Calculated properties

* N on Si's site with added H near the interface of nitrided SiO2 on Si(001), d$_{int}$ = 4.2 Å (in Si, from interface #1): HSE06 hybrid DFT (remark: one site in one model) net spin moment (charge state 0) 0.00 μB
* initial intermediate in aqueous-phase Si–O bond breaking by HF in the Si(OH)F$_2$–OSiH$_3$ cluster model of SiO$_2$, 1 further explicit water, etchant at 1 mol/L, associative path; at this point: adduct: B3LYP-D4/C-PCM Si-O distance (bond to the leaving group) 1.709 Å
* anatase O$_2$Ti in I4$_1$/amd, $\mathrm{Bi_{Ti}}$, spin magnetic moments of 0 and 1 μB in charge states +1 and 0, respectively: r2SCAN meta-GGA (remark: one charge is never the lowest (negative U); the carrier changes its orbital on the way; the host also self-traps holes; such barriers missed their lab check, and real ones can be far lower) classical capture barrier from the configuration-coordinate curves (hole capture at charge 0) 0.50 eV, Marcus capture barrier (hole capture at charge 0) 0.50 eV
* Ag substituting for Al at the Σ3 (111)[1-10] symmetric tilt grain boundary in CsCl-type RuAl, 3.24 solute atoms per nm²: r2SCAN meta-GGA shortest Ag-Ru distance 2.72 Å, shortest Ag-Al distance 3.13 Å, Bader charge of the Ag solute -0.10 e, expansion normal to the boundary, relative to the clean one 0.08 Å
* SiO$_2$ on a 4H-SiC(11$\bar{2}$0) substrate, O atom (bonded to 1 C at 1.45 Å and 1 Si at 1.68 Å with an angle of 118°; 2.3 Å from the defect's centre; 0.5 Å into the amorphous SiO2 from the interface) at an O vacancy (charge 0; 0.6 Å into the amorphous SiO2 from the interface) in a stack: PBEsol ΔSCF on HSE06 geometries (remark: atoms' shifts narrowly missed their lab check; one small model of the interface) core-level O 1s binding-energy shift (relative to the same atom without the defect) -0.13 eV, initial-state part of the O 1s shift (relative to the same atom without the defect) 0.02 eV, final-state (screening) part of the O 1s shift (relative to the same atom without the defect) -0.15 eV
* a single W adatom on Ge(100)-(2×1), with one H on each dimer atom, including any reaction with the surface: rev-vdW-DF2 (remark: the same calculation in r2SCAN+rVV10 missed its lab check; an atom lies within the surface; it reacts with the surface, and a lower structure may well be missing) binding energy against the free atom (positive if bound) 5.99 eV
* wurtzite GaN in P6$_3$mc, ($\mathrm{Ca_{Ga}}$ + $\mathrm{Be_{Ga}}$) complex, spin magnetic moments of 1 and 0 μB in charge states +1 and 0, respectively: HSE06 hybrid DFT (remark: such barriers missed their lab check, and real ones can be far lower) classical capture barrier from the configuration-coordinate curves (electron capture at charge +1) 0.81 eV, classical capture barrier from the configuration-coordinate curves (hole capture at charge 0) 0.08 eV
* HfO$_4$Si in I4$_1$/amd, ($\mathrm{V_{O}}$ + $\mathrm{Al_{Si}}$) complex, charge 0, spin 1/2, about Cs symmetry, nucleus: Si with 4 O at 1.63 to 1.65 Å, 5.46 Å from the atom with the most spin: r2SCAN on HSE06 geometries (remark: the isotropic part lacks core polarization) isotropic ²⁹Si hyperfine coupling a -18.7 MHz, axial ²⁹Si hyperfine coupling b (A∥ = a + 2b) -0.75 MHz